{"formula": "cubic hafnium mononitride (HfN)", "sg": "Fm3̄m", "case": "Mg impurity, rich limits from the elemental reference phases or the onset of spontaneous vacancy formation, neglecting secondary compound phases", "xc": "PBEsol on r²SCAN geometries", "remark": "the same calculation in r2SCAN missed its lab check", "Q (V_Hf mechanism, equilibrium, Hf-rich, from the most stable site) [eV]": 6.42, "equilibrium Ea for Hf-vacancy-assisted diffusion from the ground-state site, N-rich [eV]": 4.52}